Simulation summary

compound & space group & case & method & result \\
\hline
anti-CdCl2-type Cs$_2$O & - & - & HSE06 hybrid DFT & ε$_∞$ 3.63; refraction index 1.90; optical anisotropy Δn 0.070; below-gap reflectance 0.097; electronic polarisability 10.7 Å³ per formula unit \\
Bi$_2$Ca$_2$OSr$_2$ & I4/mmm & p-type carriers & HSE06 + spin-orbit coupling & thermopower S with 1e+18 carriers/cm³ at 600 K 476 uV/K; thermopower S with 1e+19 carriers/cm³ at 600 K 285 uV/K; thermopower S with 1e+20 carriers/cm³ at 600 K 124 uV/K \\